DFT results

r2SCAN predicts that Sn₂PtS₃Se₃ (Cm, no. 8) (3 GPa) has a calculated Eg of 0.73 eV.
HSE06 predicts that ScPd₅P (P4/mmm, no. 123) has a calculated Eg of 0.00 eV.
GFN1-xTB (tight binding) predicts that B4AsN3 (P-43m) has a calculated Eg of 3.79 eV.
HSE06 gives YIn₂ScO₆ (P1, no. 1) (in the La₂YScO₆ lattice) a calculated Eg of 3.06 eV.